Simulation summary

Calculations on ZrOsFeSn (P-43m) with PET-OMat-S (machine-learned potential) yield a ν_VRH of 0.279, an aggregate compressional wave velocity VP of 5.093 km/s, an aggregate shear-wave velocity VS of 2.820 km/s and a θD from the mean sound velocity of 368.9 K. With vdW-DF-C09, we obtain for a (11-20) slab of PdNiAuIn2 (P3m1) (4.3 Å thick film) a vacuum work function of 4.36 eV. With HSE06+D3, we obtain for Hf2SnS6 (P-31m) a unit-cell parameter a of 6.294 angstrom, a cell parameter along the c axis of 6.086 angstrom, a density of 5.313 g cm⁻³, a mean nearest-neighbour distance of 2.544 angstrom and a mean interlayer distance of 6.085 angstrom. With r²SCAN+rVV10, we obtain for a (100) slab of NiSn2 (Pnma) (10.1 Å thick film) a vacuum work function of 4.40 eV. With SevenNet-l3i5 (machine-learned potential), we obtain for the I_Se defect in Pb3S2Se (C2/c) (1 out of 6) a ΔE_sub of 0.18 eV. With HSE06, we obtain for Au substituting for Mg in MgZnSi2P4 (I-4) (1 in 5) a calculated max. energy gap near EF of 1.028 eV, a calculated gap between the highest occupied and lowest unoccupied levels of 0.288 eV, a net μ_spin per cell of 1 μ_B and a largest atomic spin magnetic moment of 0.172 μ_B. With HSE06, we obtain for the Ag_Sb[0] defect (site 2 of 2) in AgSbTe2 (P-3m1) (36-atom supercell, elemental reference states) (remark: doubtful: it includes the strain energy of another functional's geometry) a ΔEf of -0.99 eV. Calculations on Hf3Zr3CN5 (Pmm2) with HSE06 yield a density of states N(E) averaged over approximately EF ± 0.4 eV of 0.227 states/eV per atom. Calculations on a (100) slab of YAu3Ga2 (C2/m) (15.2 Å thick film) with PBEsol yield a surface energy per unit area of 1.16 J m-2. Calculations on Sc2SbS (Pnma) with PBEsol yield a heat of formation of -1.49 eV/atom. Calculations on the Ca_Mg defect in BaMg2Ag4 (I4/mmm) (1 out of 8) with r2SCAN yield a unit-cell parameter a of 7.383 angstrom, a cell parameter along the c axis of 5.907 angstrom, an average bond length at the dopant site (10 nearest neighbors) of 3.153 angstrom and a volumetric strain based on volume per atom of 2.695 %. Calculations on a (10-10) film of Ti6Bi2P (about 12 Å thick (on the ordered crystal's own axes), with Sc for the outermost Ti) with PBEsol yield a density of states N(E) averaged over approximately EF ± 0.2 eV of 0.945 states/eV per atom, a spin polarisation in the vicinity of the Fermi level of -3.87 % and a largest atomic spin magnetic moment of 0.177 μ_B. Calculations on RuRh4Pt7 (P-3m1) with WC+SOC yield a density of states N(E) averaged over approximately EF ± 0.4 eV of 1.456 states/eV per atom. With HSE06, we obtain for a (11-20) slab of KTlCl2 (R3m) (6.5 Å thick film) a mean nearest-neighbour distance of 2.978 angstrom, a vertical distance between the film's topmost and bottommost nuclei of 4.699 angstrom and a minimum nearest-neighbour distance of 2.855 angstrom. With PBEsol, we obtain for the Se_P defect in SrPd3P (Pm) (1 out of 6) a ΔE_sub of 0.81 eV. With HSE06, we obtain for Cd substituting for Zr (12-fold site) in Zr5Te4 (I4/m) (1 in 15) a ΔE_sub of 1.07 eV.